First-principles data

We ran MS-PBEl on Fe₃As (Pm3̄n) and found that its density of states within about 0.2 eV of the Fermi level is 0.582 states/eV per atom, its spin polarisation near the Fermi level is -60.34 % and its largest spin moment on one atom is 2.537 μB. When Pd₃NiTe₆ (Cm) (cell parameters taken from Pd₃PtTe₆) is calculated with PBEsol, the density of states within about 0.2 eV of the Fermi level is 0.446 states/eV per atom. When GaSb₄P₂As₃ (R3m) is calculated with SCAN, the density of states within about 0.2 eV of the Fermi level is 0.128 states/eV per atom. We ran r2SCAN+rVV10 on Sn₃Ni₂Co (P3̄m1) and found that its density of states within about 0.2 eV of the Fermi level is 0.429 states/eV per atom. When Al₃Y₂Si₂ (C2/m) (under biaxial strain of -3.6% in the (100) plane, other dimensions fixed) is calculated with r2SCAN, the density of states within about 0.2 eV of the Fermi level is 0.276 states/eV per atom, the energy relative to the unstrained cell is 39.63 meV/atom and the mean in-plane stress, positive in tension is -10.03 GPa. We ran MS-PBEl on V6CrRu (P4/mmm) and found that its density of states within about 0.2 eV of the Fermi level is 1.050 states/eV per atom. We ran WC on ZrIrSi (P-62m) and found that its density of states within about 0.2 eV of the Fermi level is 0.502 states/eV per atom. We ran PBEsol+SOC on Ge₂CdBi₂ (I4/mmm) and found that its density of states within about 0.2 eV of the Fermi level is 0.450 states/eV per atom. When Fe5Ga (C2/m) (spins ferromagnetic) is calculated with HSE06, the density of states within about 0.2 eV of the Fermi level is 0.350 states/eV per atom, the spin polarisation near the Fermi level is -38.81 % and the largest spin moment on one atom is 3.001 μB. When Al₄Cu₂Ag (Cmmm) is calculated with PBEsol, the density of states within about 0.2 eV of the Fermi level is 0.305 states/eV per atom. When Ta2VWN4 (P3m1) (-3.6% biaxial strain in the (0001) plane, other dimensions held) is calculated with PBEsol, the density of states within about 0.2 eV of the Fermi level is 0.221 states/eV per atom, the energy relative to the unstrained cell is 76.44 meV/atom and the mean in-plane stress, positive in tension is -36.95 GPa. When CuTa₉ (Cmmm) (under 3 GPa pressure) is calculated with r2SCAN-L, the density of states within about 0.2 eV of the Fermi level is 1.237 states/eV per atom.